According to GGA-PBEsol, hexagonal InN (space group P$\bar{6}$m2, no. 187) (initialized in the P$\bar{6}$m2 phase) (remark: doubtful: it includes the strain energy of another functional's geometry) has a total energy per atom referenced to the wurtzite (B4) structure of 359.1 meV atom⁻¹. According to LDA, NaCl-type CdS has a total energy per atom referenced to the wurtzite (B4) structure of 73.32 meV atom⁻¹. At the r²SCAN level, AlN (space group F-43m) shows a total energy per atom referenced to the wurtzite (B4) structure of 24.08 meV atom⁻¹. At the r²SCAN level, h-BN (initialized in the P63/mmc phase) (remark: doubtful: it includes the strain energy of another functional's geometry) shows a total energy per atom referenced to the wurtzite (B4) structure of -74.84 meV atom⁻¹.